DFT results

Within r²SCAN, ordered Ge0.25Si0.75 (P-4m2, No. 115) (+1.5% biaxial strain in the (001) plane) is found to have a strain normal to the (001) plane of -1.087 %.